Simulation summary

At the r2SCAN+rVV10 with HSE06 band edges level, an interstitial Mo atom in zincblende ZnTe (remark: a lower state may be missing; a charge may not be stable; a further charge may be stable) shows a maximum stable charge state, q_max of 3 e.
At the PBEsol ΔSCF on r2SCAN geometries level, As replacing Si paired with Sn replacing Si in alpha-quartz SiO2 in P3_221 (charge +1, atom: Sn with 4 O at 1.89 to 2.00 Å, part of the defect) (remark: such values missed their lab check, which had only other elements) shows a Sn 3d core-level shift with respect to Sn_Si in the 0 charge state of 1.11 eV.
According to PBEsol + Landauer transport, P at the Σ3 (111) symmetric tilt boundary about [1-10] in bcc W (interstitial solute, areal density 5.75 nm⁻²) (remark: the same calculation in r2SCAN missed its lab check on pure metals' clean boundaries; the solute changed the boundary's structure; the functionals differ widely on the added resistance; may not be converged) has an added area-specific resistance vs. the undoped boundary of 0.15 fΩ m², a specific resistance of 1.56 fΩ m², a 1 − T̄ (T̄ = mean electron transmission probability) of 59.2 % and a Landauer conductance per unit area of 0.3794 ×10¹⁵ S/m².
At the r²SCAN level, an O atom (bonded to 4 In; 2.66 Å from the defect) at interstitial H (charge -1; as H on metal; nearest metals In at 1.9 Å, In at 1.9 Å, In at 2.4 Å, Zn at 2.7 Å and In at 3.0 Å) in amorphous In-Ga-Zn-O (In:Ga:Zn = 10:1:1) (remark: not checked against measurements; a learned potential made the glass; usually not the lowest form at this charge; without the cell's charged background, about 0.2 eV higher per unit of positive charge; with the core hole its sign may differ) shows a ΔE_B(O 1s, initial state) with respect to the pristine-film O average of -0.17 eV and an initial-state contribution to the O 1s binding energy shift, referenced to the same atom with no defect present of 0.01 eV.
At the ωB97M-V//ωB97X-D3(BJ) level, the ionizing collision of an electron with a free MoO2ClI molecule producing MoOClI + O⁺ + 2e (remark: not checked against measurements) shows an E_th (thermochemical, 0 K) of 19.49 eV.
At the r2SCAN+rVV10 level, single Al atom on suspended single-layer 1H-MoS2 with one V_S in the top face (adsorbed from below) shows a net Bader charge of Al of 1.02 e, a Hirshfeld-partitioned spin magnetization on Al of 0.00 μB, a net spin magnetization of 1 μB, a shortest Al-S distance of 2.54 Å and a shortest Al-Mo distance of 3.24 Å.
At the rev-vdW-DF2 level, subsurface oxygen occupying an interstitial position in Si-terminated CoSi2(111) (10.1 O/nm² adlayer (5 per cell), weakest-bound atom placed in its most stable position at most 2.58 Å beneath the surface, all others adsorbed) (remark: the layer reconstructs the surface, and other reconstructions may be lower; metastable, as a structure with a displaced host atom lies over 1 eV lower) shows a signed vertical distance of O above the clean slab's top atoms of -2.11 Å, a shortest d(O–Si) of 1.68 Å, a shortest d(O–Co) of 1.97 Å, a r(O···O) to the closest other O in the layer of 2.62 Å and a net Bader charge of O of -1.57 e.
At the HISS + transition-state theory with a kT/h prefactor level, a dangling bond of N3≡Ga• type near the SiO2 interface with both polar faces of GaN (0.7 Å into the GaN from interface 1, the Ga face, (0001), of GaN against SiO2, total charge 0, reaction: Ga• + NH3 → Ga-NH2 + H) (remark: one path at one site in one model; the dangling bond's spin starts on another atom; the released atom ends up bonded, not free; not checked against measurements) shows a log10 of the forward rate constant (s⁻¹) from the ZPE-corrected barrier at 125 °C of -2.3 and a log10 of the forward rate constant (s⁻¹) from the ZPE-corrected barrier at 400 °C of 4.1.
At the r2SCAN-D4//ωB97X-D3(BJ) level, the gas-phase ion-pair formation e⁻ + ZnCp2 → ZnCp⁺ + Cp⁻ + e⁻ (remark: not checked against measurements) shows an E_th (thermochemical, 0 K) of 8.44 eV.
At the transition-state theory on rev-vdW-DF2//r2SCAN+rVV10 level, the etch step *Ru + *O → RuO(g) (the Ru is an adatom, and takes O from the terrace) on Ru(0001) with its terrace covered by 1.0 O per nm² (surface unit cell of 1.01 nm²) (remark: not checked against measurements; its electronic state is in doubt; the products lie above the transition state) shows a log10(k/s⁻¹) for barrier crossing at 25 °C of 8.1, a log10(k/s⁻¹) for barrier crossing at 250 °C of 10.3 and a log10(k/s⁻¹) for barrier crossing at 600 °C of 11.5.
According to HSE06 on r2SCAN geometries, an O atom (bonded to 1 In, 1 Ga and 1 Zn at 1.82 to 2.09 Å) in underdense amorphous InGaZnO4 of density 5.53 g/cm³ (quenched sample no. 3, free of defects) (remark: such values missed their lab check; a learned potential made the glass) has an oxygen-17 quadrupolar coupling C_Q of 4.95 MHz.
According to r2SCAN with HSE06 band edges + a polaron self-interaction correction, Sr replacing Ti in rhombohedral BaTiO3 (optimal growth conditions for doping, Sr at -5.06 eV and Ti at -8.9 eV on a chemical-potential scale where the pure elements are 0) (remark: not checked against measurements) has a formation energy in the -1 charge state with the Fermi level at the valence band maximum of 4.50 eV.